Simulation summary

r²SCAN run on HfPt8 (100) surface in I4/mmm, 12.6 Å thick film finished: WF = 5.3 eV
PBEsol run on InAl5N3As3 in Cm, substitutional Ge impurity at the As site (site 2 of 3), 1 in every 9 substituted finished: energy of substitution = 1.3 eV
HSE06 run on Fe4Ir4Mn4Al3Ga in P-43m (remark: doubtful) finished: enthalpy of mixing ΔH_mix from the F-43m end members FeIrMnGa and FeIrMnAl = -4.668 meV per atom
r²SCAN run on AgAl7 in R-3m, (11-20) surface, 5.7 Å film finished: WF = 4.3 eV
r²SCAN run on Lu4ZrTi3O14 in R-3m finished: me* = 0.98 m_0
r²SCAN run on ordered Ge0.75Si0.25 (110) surface in I-42d, 7.9 Å layer with hydrogen surface passivation finished: EA = 3.1 eV
r2SCAN+SOC run on Ta2NbRu2Cu in P4mm, (110) surface, 8.5 Å film finished: WF = 4.4 eV
PBEsol run on MgFeCo3O8 in R-3m, neutral O vacancy (4-fold site), periodic cell with 26 atoms finished: average DOS within approximately ±0.4 eV of the Fermi level = 0.670 states/eV per atom, spin polarization near the Fermi level = -53.06 %, total magnetization of the cell = 5.976 μB, maximum atom-resolved spin moment = 1.965 μB
HSE06+D3(BJ) run on rhombohedral Bi2Te3 in R-3m, substitutional As impurity at the Te site (3-fold site), 1 in every 21 substituted finished: energy of substitution = 1.1 eV
PBEsol run on CsInBr2 (001) surface in C2/c, 16.7 Å thick film finished: ionization potential (IP) = 4.4 eV
r²SCAN run on MnAgAl2 in P4/mmm finished: calculated band gap = 0.0 eV
PBEsol+DMFT run on TaNbCo2P2 in Pmn21 finished: largest long-lived d-shell local moment in the paramagnetic state = 0.153 μB, maximum instantaneous local moment of a d shell = 1.707 μB, quasiparticle mass renormalization = 1.234